Compound & Space group & Method & K$_0$ [GPa] \\
\hline
MnRh2ZnSb & I4/mmm & r²SCAN & 122 \\